Al1 Mo1 N1 Ti1 (space group P63mc, No. 186), W dopant on a Mo site, substitution level 1/8 by DFT (r2SCAN) => cell parameter a 2.958 Å, c 13.64 Å, ⟨d_NN⟩ (dopant site, 3-fold coordination) 2.107 Å, relative change in volume per atom -0.099 %
Ag1 Sc4 Zn1 (space group P4/mmm, No. 123), (110) face, 4.6 Å thick film by DFT (PBEsol) => E_vac − E_F 3.27 eV
TaRh (space group P4/mmm), (101) surface, 13.7 Å film by DFT (r2SCAN) => E_vac − E_F 4.44 eV
Al1 Cu1 Pt1 Zr1 (space group F-43m, No. 216) by EAM (force field) (remark: without LO-TO splitting) => highest optical phonon frequency at Γ 217 1/cm